DFT results

Formula; Case; Method; Remark; Result
elementary step CH₃CH₂C* + * → CH₃CHC* + H* on Ru(101̄5); -; rev-vdW-DF2; not checked against measurements; reaction energy relative to isolated adsorbed species, without coadsorbate interactions -0.46 eV
the reaction Al(CH3)F2* → AlF2* + CH3* on Mo(111); -; r2SCAN+rVV10//rev-vdW-DF2; this method puts whole depositions too far uphill; reaction energy relative to isolated adsorbed species, without coadsorbate interactions 0.22 eV
SiH₂* -> SiH* + H* on PtSi(011) with Si termination, in the b < a < c setting; -; optB88-vdW//rev-vdW-DF2; not checked against measurements; reaction energy relative to isolated adsorbed species, without coadsorbate interactions -0.35 eV
dissociation of adsorbed AlBrI into adsorbed AlBr and I on the Al/Sc-terminated Al₃Sc(111) surface; -; r2SCAN+rVV10//rev-vdW-DF2; this method puts whole depositions too far uphill; reaction energy relative to isolated adsorbed species, without coadsorbate interactions -0.31 eV
the reaction SiCH3* → CH3* + Si* on Co/Si-terminated CoSi(100); -; RPBE//rev-vdW-DF2; not checked against measurements; reaction energy relative to isolated adsorbed species, without coadsorbate interactions 0.33 eV
dissociation of adsorbed SiFI₃ into SiI₃* and F* on Si-terminated NbSi₂(101̄2); -; rev-vdW-DF2; not checked against measurements; reaction energy relative to isolated adsorbed species, without coadsorbate interactions -0.92 eV
the reaction Rh(CH2CHCH2)(CO)* → Rh(CH2CHCH2)* + CO* on Rh(111); -; r2SCAN+rVV10//rev-vdW-DF2; "this method puts whole depositions too far uphill; the slab's lower magnetic state isn't used"; reaction energy relative to isolated adsorbed species, without coadsorbate interactions 0.12 eV
ligand dissociation step AlH₂(Me-amd)(ad) → AlH₂(ad) + Me-amd(ad) on iridium (111); Me-amd: N,N'-dimethylacetamidinate; optB88-vdW//rev-vdW-DF2; "this method puts whole depositions too far uphill; a bond is so stretched that an adsorbate may be little more than its pieces"; reaction energy relative to isolated adsorbed species, without coadsorbate interactions 0.44 eV
the reaction SiCH3* → CH3* + Si* on Si-terminated NiSi2(111); -; rev-vdW-DF2; not checked against measurements; reaction energy relative to isolated adsorbed species, without coadsorbate interactions -0.48 eV
hydroxylated monoclinic ZrO₂(1̄11) with 4.5 bridging OH nm⁻²; reaction O-H* + Hf(MeCp)2Me2 → O-Hf(MeCp)2Me* + CH4 (Hf(MeCp)2Me2 = dimethylbis(methylcyclopentadienyl)hafnium), in-plane cell area 1.33 nm²; r2SCAN+rVV10; not checked against measurements; "ΔE_rxn (separated reactants → adsorbed products) -2.67 eV; reaction energy from the separated reactants to the separated products -2.58 eV; byproduct desorption energy, E_des 0.09 eV"
4H-polytype SiC(112̄0) covered by H; reaction H(g) + H* → H2(g) (abstraction by a radical) at a surface Si atom, in-plane supercell area 1.07 nm²; ωB97M-V//r2SCAN+rVV10 with a CCSD(T) cluster correction; not checked against measurements; "reaction energy from separated reactants to separated products -0.62 eV; ΔE_rxn from the separated reactants to the adsorbed products, prior to desorption -0.69 eV; E_des (product) 0.08 eV"
the reaction SiF2I* → SiFI* + F* on Si/Ti-terminated C54-TiSi2(131) (axes a < b < c); -; rev-vdW-DF2; not checked against measurements; reaction energy relative to isolated adsorbed species, without coadsorbate interactions -0.54 eV